Simulation summary

LDA predicts that Ti3Sb [Pm-3n] (-0.8% biaxial strain in the (001) plane) has an electronic density of states near the Fermi level (within about 0.2 eV) of 1.726 states/eV per atom.
LDA gives Sn4Ag2Au [C2/m] ((001)-plane biaxial strain: +3%) an electronic density of states near the Fermi level (within about 0.2 eV) of 0.429 states/eV per atom.
GGA-PBEsol predicts that Zr4CrCN4 [I4mm] (remark: doubtful) has an electronic density of states near the Fermi level (within about 0.2 eV) of 0.307 states/eV per atom and a largest local spin magnetic moment μ_spin of 2.753 Bohr magnetons.
OFR2 gives AlCu3Ag4 [I4/mmm] (with the lattice vectors of Pt4Cu3Al) an electronic density of states near the Fermi level (within about 0.2 eV) of 0.304 states/eV per atom.
HSE gives Zr4C2AsSe [P-6m2] an electronic density of states near the Fermi level (within about 0.2 eV) of 0.306 states/eV per atom.
r²SCAN gives Hf4WC2N3 [I4mm] an electronic density of states near the Fermi level (within about 0.2 eV) of 0.329 states/eV per atom.
HSE03 gives C11b NbSi2 [I4/mmm] (+2.25% shear strain between [100] and [001]) an electronic density of states near the Fermi level (within about 0.2 eV) of 0.258 states/eV per atom and a mean carrier speed at the Fermi energy of 8.091 10⁵ m/s.
GGA-PBEsol gives TaNb2SiGe5 [C2] an electronic density of states near the Fermi level (within about 0.2 eV) of 0.387 states/eV per atom, a G_VRH of 122.4 GPa, a Young's modulus (Voigt–Reuss–Hill average) of 294.7 GPa, a Poisson's ratio (Hill) of 0.204, a longitudinal wave speed cL in a polycrystal of 6.058 km/s and a transverse acoustic velocity vT in polycrystalline form of 3.694 km/s.
GGA-PBEsol predicts that Co4RuNiAl2 [Cmmm] has an electronic density of states near the Fermi level (within about 0.2 eV) of 1.151 states/eV per atom, a DOS spin polarization near EF of -29.86 % and a largest local spin magnetic moment μ_spin of 0.665 Bohr magnetons.
LAK predicts that TaRu2 [P6422] has an electronic density of states near the Fermi level (within about 0.2 eV) of 1.229 states/eV per atom.
OFR2 gives InNi5P [P4/mmm] an electronic density of states near the Fermi level (within about 0.2 eV) of 0.231 states/eV per atom.
HSE predicts that CoY3C4 [C2/m] has an electronic density of states near the Fermi level (within about 0.2 eV) of 0.205 states/eV per atom.